Simulation summary

ordered SnCdSe1.5Te0.5 (P4/mmm, tetragonal) was studied in LDA, where its density of states within about 0.2 eV of the Fermi level equals 0.200 states/eV per atom, its shear modulus (Hill average) equals 30.54 GPa, its Young's modulus (Hill average) equals 78.91 GPa, its elastic constant C11 equals 139.5 GPa, its elastic constant C12 equals 27.95 GPa and its elastic constant C13 equals 24.75 GPa.
ordered Al0.5Ga1.5O3 (Cm, monoclinic) was studied in MACE-MPA-0 (machine-learned potential), where its volume equals 10.5 Å³/atom.